formula	system	functional	remark	ΔE$_{a}$,app (covered − clean), with gas-phase reference states [eV]
reaction H$_{2}$* → 2 H* on Al/Sc-terminated Al$_{3}$Sc(111) precovered with 8.6 Cl per nm²	slab area 1.16 × 10⁻¹⁴ cm² per cell	r2SCAN+rVV10//rev-vdW-DF2	the same calculation in rev-vdW-DF2 missed its lab check on clean surfaces' barriers; it binds differently on the clean surface	0.26
reaction SiH3Cl* → SiH3* + Cl* on Si-terminated MnP-type RhSi(011) (axes b < a < c) precovered with 4.4 PF3 per nm²	slab area 1.58 × 10⁻¹⁴ cm² per cell	optB88-vdW//rev-vdW-DF2	the same calculation in rev-vdW-DF2 missed its lab check on clean surfaces' barriers; it binds differently on the clean surface; the clean surface's value is doubtful	1.53
reaction SiH3CH3* → CH3* + SiH3* on Ni-terminated δ-Ni2Si(100) (axes b < a < c) precovered with 7.6 CH3 per nm²	slab area 1.05 × 10⁻¹⁴ cm² per cell	r2SCAN+rVV10//rev-vdW-DF2	the same calculation in rev-vdW-DF2 missed its lab check on clean surfaces' barriers; the layer rearranges into a higher form than its reference, and a lower one may exist; the search may have missed a lower arrangement of the layer; only an estimate, as no saddle converged; it binds differently on the clean surface; the clean surface's value is doubtful	3.18
TaBr(ad) → Ta(ad) + Br(ad) on the Al-terminated Al$_{3}$Ta(110) slab pre-dosed with 2.9 I per nm²	slab area 1.4 × 10⁻¹⁴ cm² per cell	rev-vdW-DF2	this method missed its lab check on clean surfaces' barriers	-1.06
aluminum-assisted abstraction RuCl2(CO)3* + Al* → RuCl(CO)3* + AlCl* on Ru(0001) precovered with 13.2 Al per nm²	1.59 nm² cell	rev-vdW-DF2	this method missed its lab check on clean surfaces' barriers; the surface itself rearranges; the search may have missed a lower arrangement of the layer; only an estimate, as no saddle converged; the clean surface's cell may differ in width	1.19
the reaction TiCl4* → TiCl3* + Cl* on Al-terminated Al3Ti(110) precovered with 7.1 CH3 per nm²	1.4 nm² cell	RPBE//rev-vdW-DF2	the layer has a lower arrangement that the search missed; the surface itself rearranges; the layer rearranges into a higher form than its reference, and a lower one may exist; the search may have missed a lower arrangement of the layer; the layer is metastable; getting through the layer probably has a higher barrier; only an estimate, as no saddle converged; it binds differently on the clean surface	3.28
the reaction BH3* → BH2* + H* on Ir(111) precovered with 7.8 Cl per nm²	1.03 nm² cell	RPBE//rev-vdW-DF2	the search may have missed a lower arrangement of the layer; the saddle is mainly another motion than the bond's breaking; the clean surface's value is doubtful; further bonds break past the saddle; the top lies below the separated reactants or products	1.22
step Ti(CH$_{3}$)Cl$_{3}$* + H* -> Ti(CH$_{3}$)Cl$_{2}$* + HCl* on Si-terminated C54 TiSi$_{2}$(111) at 17.6 H per nm² precoverage	slab area 1.36 × 10⁻¹⁴ cm² per cell	r2SCAN+rVV10//rev-vdW-DF2	the same calculation in rev-vdW-DF2 missed its lab check on clean surfaces' barriers; the layer has a lower arrangement that the search missed; the barrier may be far too high, as the path may not begin at the reactant's lowest pose; the surface itself rearranges; the layer rearranges into a higher form than its reference, and a lower one may exist; the search may have missed a lower arrangement of the layer; may include a further rebuilding of the surface	1.96
reaction SiHCl3* → SiHCl2* + Cl* on Si-terminated PtSi(011) (axes b < a < c) precovered with 3.8 PF3 per nm²	slab area 1.58 × 10⁻¹⁴ cm² per cell	rev-vdW-DF2	this method missed its lab check on clean surfaces' barriers; the layer has a lower arrangement that the search missed; the barrier may be too high, as the path starts above the reactants' lowest state; the layer rearranges into a higher form than its reference, and a lower one may exist; the saddle is mainly another motion than the bond's breaking; the clean surface's value is doubtful	0.26
SiH(CH$_{3}$)$_{3}$* → SiH(CH$_{3}$)$_{2}$* + CH$_{3}$* over Mo(110) precovered with acetylacetonate at 2.3 nm⁻²	1.75 nm² cell, acac: acetylacetonate	optB88-vdW//rev-vdW-DF2	the same calculation in rev-vdW-DF2 missed its lab check on clean surfaces' barriers; the layer has a lower arrangement that the search missed; only an estimate, as no saddle converged; the clean surface's cell may differ in width; further bonds break past the saddle	0.38
reaction Rh(C2H4)2(acac)* → Rh(CH3C(O)CHC(CH2)O)(C2H4)2* + H* on Rh(211) precovered with 7.9 NH per nm²	1.78 nm² cell, acac: acetylacetonate	rev-vdW-DF2	this method missed its lab check on clean surfaces' barriers; it binds differently on the clean surface	2.50
Si$_{3}$H$_{8}$* → SiH$_{3}$SiH$_{2}$SiH$_{2}$* + H* step on Si-terminated CoSi$_{2}$(111) at a CO precoverage of 3.6 nm⁻²	slab area 1.12 × 10⁻¹⁴ cm² per cell	r2SCAN+rVV10//rev-vdW-DF2	the same calculation in rev-vdW-DF2 missed its lab check on clean surfaces' barriers; the clean surface's value is doubtful; it binds differently on the clean surface	0.31
reaction Ni(CH2CHCH2)(Cp)* → Ni(Cp)* + CH2CHCH2* on Ni/Si-terminated NiSi(111) precovered with 4.3 I per nm²	slab area 1.16 × 10⁻¹⁴ cm² per cell	rev-vdW-DF2	this method missed its lab check on clean surfaces' barriers; the layer rearranges into a higher form than its reference, and a lower one may exist; the clean surface was searched harder than the layer; it binds differently on the clean surface	1.72
dissociation of adsorbed WF$_{6}$ into adsorbed WF$_{5}$ and F on Cl-covered, Si-terminated tetragonal WSi$_{2}$(112) (6.4 Cl nm⁻²)	slab area 1.24 × 10⁻¹⁴ cm² per cell	optB88-vdW//rev-vdW-DF2	the same calculation in rev-vdW-DF2 missed its lab check on clean surfaces' barriers; the layer has a lower arrangement that the search missed; the surface itself rearranges; may include a further rebuilding of the surface; it binds differently on the clean surface; the clean surface's value is doubtful	1.14
SiHCl$_{3}$* dissociation into SiCl$_{3}$* and H* on Si-terminated Mo$_{3}$Si(110) with 5.9 preadsorbed I atoms per nm²	slab area 1.35 × 10⁻¹⁴ cm² per cell	r2SCAN+rVV10//rev-vdW-DF2	the same calculation in rev-vdW-DF2 missed its lab check on clean surfaces' barriers; the barrier may be too high, as the path starts above the reactants' lowest state; the layer rearranges into a higher form than its reference, and a lower one may exist; it binds differently on the clean surface; the clean surface's value is doubtful	1.98
SiH$_{2}$Cl$_{2}$* → SiH$_{2}$Cl* + Cl* step on Si-terminated NbSi$_{2}$(10-12) at a N(CH$_{3}$)$_{2}$ precoverage of 3.9 nm⁻²	slab area 1.53 × 10⁻¹⁴ cm² per cell	optB88-vdW//rev-vdW-DF2	the same calculation in rev-vdW-DF2 missed its lab check on clean surfaces' barriers; the barrier may be far too high, as the path may not begin at the reactant's lowest pose; the layer rearranges into a higher form than its reference, and a lower one may exist; getting through the layer probably has a higher barrier; the saddle is mainly another motion than the bond's breaking; it binds differently on the clean surface; further bonds break past the saddle	0.73
reaction CO* → C* + O* on Al-terminated RuAl(100) precovered with 11.2 CO per nm²	slab area 1.07 × 10⁻¹⁴ cm² per cell	RPBE//rev-vdW-DF2	the surface itself rearranges; it binds differently on the clean surface	2.96
formation of AlCl2* and Cl* from AlCl3* on the Al/Co-terminated CoAl(110) slab with CH2CHCH2 preadsorbed at a surface density of 3.3 nm⁻²	0.91 nm² cell	optB88-vdW//rev-vdW-DF2	the same calculation in rev-vdW-DF2 missed its lab check on clean surfaces' barriers; the barrier may be too high, as the path starts above the reactants' lowest state; the saddle has no imaginary mode on a rigid slab; the layer rearranges into a higher form than its reference, and a lower one may exist; the clean surface's value is doubtful	-0.07
the reaction Cu(P(CH3)3)(Cp)* → Cu(cyclo[CCHCHCHCH])(P(CH3)3)* + H* on Al-terminated θ-CuAl2(001) precovered with 3.3 (Cp) per nm²	1.83 nm² cell	r2SCAN+rVV10//rev-vdW-DF2	the same calculation in rev-vdW-DF2 missed its lab check on clean surfaces' barriers; the surface itself rearranges; the layer rearranges into a higher form than its reference, and a lower one may exist; the search may have missed a lower arrangement of the layer; it binds differently on the clean surface	1.07
reaction MoH2Cp2* → MoH2(cyclo[CCHCHCHCH])(Cp)* + H* on Si-terminated tetragonal MoSi2(112) precovered with 6.1 Cl per nm²	slab area 1.65 × 10⁻¹⁴ cm² per cell	RPBE//rev-vdW-DF2	the surface itself rearranges; the layer rearranges into a higher form than its reference, and a lower one may exist; the search may have missed a lower arrangement of the layer; may include a further rebuilding of the surface; it binds differently on the clean surface	2.41
SiH$_{2}$I$_{2}$* → SiHI$_{2}$* + H* elementary reaction on Si-terminated IrSi ((011) facet, axes b < a < c) with an F precoverage of 5.1 per nm²	slab area 1.57 × 10⁻¹⁴ cm² per cell	rev-vdW-DF2	this method missed its lab check on clean surfaces' barriers; the saddle is mainly another motion than the bond's breaking; the clean surface's value is doubtful	-0.08
elementary step H$_{2}$* → 2 H* on the Si-terminated (111) surface of NiSi$_{2}$ bearing 7.8 preadsorbed Cl per nm²	slab area 1.15 × 10⁻¹⁴ cm² per cell	rev-vdW-DF2	this method missed its lab check on clean surfaces' barriers; a stray imaginary mode, so a lower structure may lie near; DFT didn't follow the whole path; it binds differently on the clean surface	0.33
reaction Co(acac)2* → Co(CH3C(O)CHC(CH2)O)(acac)* + H* on Co/Si-terminated CoSi(100) precovered with 6.4 Cl per nm²	1.56 nm² cell, acac: acetylacetonate	rev-vdW-DF2	this method missed its lab check on clean surfaces' barriers; it binds differently on the clean surface	2.49